Computed values

## interstitial O in amorphous In-Zn oxide (In:Zn = 1:2), charge 0, as a peroxide ion, with O bonded to Zn at 1.97 Å, In at 2.09 Å, and O bonded to Zn at 2.06 Å, Zn at 2.12 Å, Zn at 2.18 Å
r2SCAN results
remark: a learned potential made the glass
bond distance R_O–O: 1.479 Å
highest defect-mode frequency in the harmonic, fixed-host approximation: 872 1/cm
mean q$_{Bader}$ of that O: -0.70 e

## gas-phase protolytic ligand exchange between RhCl(CO)2 and (CH3)2NNH2 forming Rh(CH3N(CH3)NH)(CO)2 and HCl
CCSD(T)//ωB97X-D3(BJ) results
remark: the same calculation in ωB97M-V missed its lab check on activation energies; the saddle lies below the separated products; its basis overbinds saddles with such heavy atoms, so the barrier is probably too low
enthalpy barrier at 298 K with respect to the free reactants on the singlet potential energy surface: -58.5 kJ mol⁻¹

## Ti–Sn pair (neutral atoms, isolated), lowest-energy state found, with respect to the isolated atoms
scalar-relativistic PBE0 results
remark: not checked against measurements
interaction energy ΔE$_{int}$ at 1.2 Å: 71.52 eV
interaction energy ΔE$_{int}$ at 1.3 Å: 47.72 eV
interaction energy ΔE$_{int}$ at 1.4 Å: 31.74 eV
interaction energy ΔE$_{int}$ at 1.5 Å: 20.83 eV
interaction energy ΔE$_{int}$ at 1.6 Å: 13.60 eV
interaction energy ΔE$_{int}$ at 1.8 Å: 5.396 eV

## breakup of the free negative ion C$_2$F$_4$⁻ into C$_2$F$_3$ and F⁻ fragments, parent molecule: tetrafluoroethylene
ωB97M-V//ωB97X-D3(BJ) results
remark: not checked against measurements; the ion is at best metastable
reaction energy for dissociation at 0 K: 2.13 eV

## the gas-phase dissociative ionization e⁻ + AsHF → AsF⁺ + H + 2 e⁻
PBE0-D3(BJ)//ωB97X-D3(BJ) results
remark: not checked against measurements
0 K thermochemical threshold energy: 12.12 eV

## pristine molybdenum (110) substrate, surface Mo atom (bonded to 10 Mo, and to Cl of the adsorbate; level with the adsorbate-free surface's top heavy atom; one of 8 alike) beside reacted WCl5 (split into ClW (on Mo) and 4 × Cl (on Mo)), adsorption density 0.89 nm⁻²
RPBE ΔSCF on r²SCAN+rVV10 geometries results
remark: its lab check passed, but had no case like this; other products may be lower
binding energy E$_b$ of the molybdenum 3d5/2 level with respect to the Fermi energy after calibration to one experimental line: 227.62 eV
Mo 3d5/2 core-level shift with respect to the substrate line: -0.27 eV

## the CsCl-type RuAl(110) / 3.2 N atoms per nm² / CsCl-type RuAl(110) junction, listed from the bottom up, close-packed rows parallel
r²SCAN + Landauer transport results
remark: this method missed its lab check on sharp joins of pure metals; an idealized interface; it has moments that may be an artifact; a lower structure may exist
AR: 0.459 fΩ m²
1 − T̄ (T̄ = mean electron transmission probability): 38.4 %
Landauer conductance per unit area: 0.8367 ×10¹⁵ S/m²

## a-InGaZnO$_4$ at a low density of 4.75 g/cm³, Zn atom (bonded to 4 O; 3.88 Å from the defect) at interstitial H (charge +1; as a hydroxyl; nearest metals Ga at 2.4 Å, Ga at 2.6 Å, Zn at 2.7 Å, Zn at 2.9 Å and In at 3.2 Å)
HSE06 on r²SCAN geometries results
remark: such values missed their lab check; a learned potential made the glass
⁶⁷Zn C_Q: 15.7 MHz

## In$_2$O$_3$ in the amorphous phase, O atom (bonded to 4 In; 2.84 Å from the defect) at interstitial H (charge -1; as a hydroxyl; nearest metals In at 2.6 Å, In at 2.7 Å, In at 2.8 Å, In at 2.8 Å and In at 3.1 Å)
r2SCAN results
remark: not checked against measurements; a learned potential made the glass; it may ionize in a larger cell; metals trap two of the electrons, and in HSE06 such forms are almost never as stable as charge +1; includes a lasting rearrangement of the glass; without the cell's charged background, about 0.2 eV higher per unit of positive charge; with the core hole its sign may differ
initial-state contribution to the O 1s binding energy shift from the average over O atoms in the defect-free film: 0.53 eV
initial-state contribution to the O 1s binding energy shift, referenced to the same atom with no defect present: 0.29 eV

## amorphous In-Ga-Zn oxide (In:Ga:Zn = 5:1:6), H atom (of a hydroxyl; nearest O at 0.970 and 2.22 Å; its O has Zn at 2.05 Å (which has 4 O), In at 2.37 Å (5 O), In at 2.41 Å (6 O)) at interstitial H (charge -1; as a hydroxyl; nearest metals Zn at 2.4 Å, Zn at 2.5 Å, In at 2.6 Å, In at 2.6 Å and In at 3.1 Å)
LAK on r²SCAN geometries results
remark: such values missed their lab check, which had only other elements; a learned potential made the glass; it may ionize in a larger cell; metals trap two of the electrons, and in HSE06 such forms are almost never as stable as charge +1; includes a lasting rearrangement of the glass
nuclear quadrupole coupling constant C_Q of ²H: 0.291 MHz
asymmetry parameter η of the electric field gradient tensor: 0.04

## Ti(cyclo[CCHCHCHCHCH]) adsorbed on Si-terminated TiSi(210) (axes b < c < a)
r²SCAN+rVV10//rev-vdW-DF2 results
remark: the same calculation in rev-vdW-DF2 missed its lab check
reaction energy of formation from solid titanium, gaseous CH$_4$ and gaseous H$_2$: 6.10 eV

## amorphous Al$_2$O$_3$ with a surface F density of 7.2 nm⁻², reaction HfCl4 → HfCl3* + Cl*, lateral cell area: 1.11 nm²
HSE06-D3(BJ)//r²SCAN+rVV10 results
remark: not checked against measurements; one patch of a glass that a learned potential made; the slab has a lower form
reaction energy from the separated reactants to the adsorbed products: -2.10 eV